Calculated properties

Formula & Case & Functional & Remark & Average Ti–ligand bond length [angstrom] & CN_eff(Ti) & Average Sb–ligand bond length [angstrom] & CN_eff(Sb) & Average Li–ligand bond length [angstrom] & CN_eff(Li) \\
\hline
α-PbO$_{2}$-type TiO$_{2}$ supercell of 16 formula units with 3 Ti replaced by Sb and another 1 by Li & most stable arrangement identified, C2 cell fully relaxed at 0 GPa & r2SCAN+rVV10 & not checked against measurements; the α-PbO2-type cell's phonons weren't tested & 1.939 & 5.5 & 1.980 & 6 & 2.076 & 5.6 \\